Calculated properties

1. gas-phase reaction IrH(PF3)4 → IrH(PF3)3 + PF3: PBE0-D3(BJ) length of the Ir-P bond to the dissociating ligand before dissociation 2.228 angstrom, Wiberg-Mayer bond order to the leaving group (total) 0.65, relaxed force constant (1/compliance constant) of the scissile bond 254 N/m, q_Bader(LG), reactant (LG = leaving group) 0.11 e, D_e (frozen fragment geometries) 263 kJ/mol
2. gas-phase reaction IrCp(CO)(PEt3) → IrCp(CO) + PEt3: PBE0-D3(BJ) length of the Ir-P bond to the dissociating ligand before dissociation 2.226 angstrom, Wiberg-Mayer bond order to the leaving group (total) 0.75, relaxed force constant (1/compliance constant) of the scissile bond 269 N/m, q_Bader(LG), reactant (LG = leaving group) 0.37 e, D_e (frozen fragment geometries) 345 kJ/mol